Simulation summary

the InSn3Te4(1 1 0) surface (P4/mmm) was studied in r²SCAN, where its work function equals 4.31 eV.

Within r²SCAN, the AgAu(10-11) surface (R-3m) is found to have a work function of 4.66 eV.

The (110) surface of Co2FeAl (Fm-3m) was studied in r²SCAN, where its work function equals 4.77 eV.

the Zr3Cr2Ga6(0 0 1) surface (Pmmn) was studied in r²SCAN, where its work function equals 3.85 eV.

Within r²SCAN, the ordered CuTe0.5S0.5(1 0 0) surface (Pca2_1) is found to have a work function of 4.57 eV.

Within r2SCAN+rVV10, the Nd3Ni2Al5(1 0 0) surface (P4/mbm) (non-spin-polarized) is found to have a work function of 3.39 eV.

the Ho2Th(1 0 1) surface (Immm) was studied in r²SCAN, where its work function equals 3.62 eV.

Within r²SCAN, the (10-10) surface of Ta2AuAl3 (P63/mmc) is found to have a work function of 4.60 eV.

Within r²SCAN, the La3Ni2B2N3(1 1 2) surface (I4/mmm) (non-spin-polarized) is found to have a work function of 2.32 eV.

Within r²SCAN, the NbNi(10-14) surface (R-3m) is found to have a work function of 4.29 eV.

Within r²SCAN, the CsCl-type TiZn(1 1 1) surface is found to have a work function of 3.69 eV.

Within r²SCAN, the (010) surface of FeAl3Si2 (Pbcn) (no spin) is found to have a work function of 4.32 eV.

Within r²SCAN, the Co3Ga2Ge2(1 1 4) surface (Immm) is found to have a work function of 4.70 eV.

The (100) surface of La3Ni2Ge2 (Pbcm) (no spin) was studied in GGA-PBEsol, where its work function equals 2.90 eV.

the MgNi4As2(3 0 1) surface (P4_2/mnm) (non-spin-polarized) was studied in r²SCAN, where its work function equals 4.20 eV.

the Ti10OsSb5(1 0 1) surface (I422) was studied in r²SCAN, where its work function equals 3.70 eV.